With PBEsol on HSE06 geometries, we obtain for a Nb–Sr defect pair (Nb<sub>Hf</sub>–Sr<sub>Hf</sub>) in monoclinic HfO<sub>2</sub> (charge 0, spin 1/2, about C1 symmetry, nucleus: Nb with 7 O at 1.83 to 2.27 Å, part of the defect, 3.87 Å from the atom with the most spin) (remark: this charge is never the stable one) an integrated spin magnetization in the atom's Voronoi volume of 0.000 electrons.

Calculations on C on Si's site next to interstitial C in 4H-SiC (space group P63mc) (4H polytype, charge +1, spin 1/2, on the quasi-cubic site of Si, about Cs symmetry, nucleus: Si with 4 C at 1.87 to 1.89 Å, 2.75 Å from the atom with the most spin, mean of 2 alike) with r²SCAN on HSE06 geometries yield an integrated spin magnetization in the atom's Voronoi volume of 0.029 electrons.